r²SCAN predicts that a neutral N vacancy in B₆N₂₀Sr₂₁ in Pm has a change in net spin moment caused by a single vacancy of 1 μ_B.

the study of doping limits (r²SCAN, against HSE06's band edges) gives GaAlP2 in Pmc21 a p-type pinning level E_pin − E_VBM of -0.55 eV, an n-type doping limit below the CBM of -0.51 eV and a larger of the n-type and p-type doping limits of -0.51 eV.

r²SCAN gives Ti9O2N4 in P-3c1 a net magnetic moment μ of 0.0 μB/atom.

r²SCAN gives a (20-25)-oriented surface of LiNbO3-type O₃PbZn (remark: may be polar) a γ_surf of 1.4 J/m2.

a search for surface states (r²SCAN+rVV10) gives AlMg₆SbTe₇Zn in Pm (remark: may differ on a face or cut of like energy; a learned potential puts a cut that couldn't be used 0.07 J/m² lower) a calculated surface E_g with a semi-local functional of 2.06 eV.

r²SCAN+rVV10 gives Ga2AlGe3As3O18 in P42nm a shear modulus G of 144 GPa and a Young's modulus E of 362 GPa.

r²SCAN+rVV10 gives ClI₂La in P2₁/m a bulk modulus K of 31 GPa.

r²SCAN+D4 predicts that GaGeH₃CO₃ in R-3 has a bulk modulus K of 32 GPa.

r²SCAN+rVV10 gives BaLa₂OSeSn in P4/nmm a surface energy of the most stable facet and termination of 0.42 J/m2 and a work function Φ for the most stable facet and termination of 2.56 eV.

r²SCAN+rVV10 predicts that K2PdSnS4 in I4/mcm has a calculated band gap of 1.5 eV.

r²SCAN gives BaRh₂P₄ (barium rhodium phosphide) in Fddd a mean atomic volume of 19 Å³/atom.

r²SCAN+D4 predicts that Fr₃SbTe₃ in Pnma has a mass per unit volume of 5.25 g/cm3 and an energy relative to competing phases of 18 meV atom⁻¹.